Task: estimate the HSE06 hybrid DFT result for the (11-20) Cd2NaKSb2 surface in P-3m1, No. 164 (7.2 Å thick film).
Answer: γ_surf 0.4 J m⁻²

Task: estimate the MS0 result for the (100) ZrYAs surface in P4/nmm, No. 129 (8.1 Å thick film) (remark: doubtful: it includes the strain energy of another functional's geometry).
Answer: γ_surf 1.4 J m⁻²

Task: estimate the HSE06 hybrid DFT result for the (001) AuCaSr2 surface in Pnma, No. 62 (10.7 Å thick film) (remark: doubtful: it includes the strain energy of another functional's geometry).
Answer: γ_surf 0.6 J m⁻²

Q: What does DFT-LDA give for the (100) Ag2SrTe2 surface in I4/mmm, No. 139 (6.3 Å thick film)?
A: The γ_surf is 0.9 J m⁻².